Simulation summary

With GFN1-xTB (tight binding), we obtain for W₂NbS₅Te in Cm, No. 8 a density of states within about 0.2 eV of the Fermi level of 0.732 states/eV per atom.
With GW (G0W0@r2SCAN), we obtain for In₂NaAgS₄ in I-42m, No. 121 a theoretical smallest direct gap of 2.194 eV.
With PET-OMat-S (machine-learned potential), we obtain for GaCdLa in P6₃/mmc, No. 194 a lowest optical phonon at the zone centre (negative if imaginary) of -97.74 cm⁻¹.
With DFT-PBEsol, we obtain for Cu₃TlSe₂ in C2/m, No. 12 ((001) in-plane biaxial strain of +3%) a volume of 19.2 Å³/atom.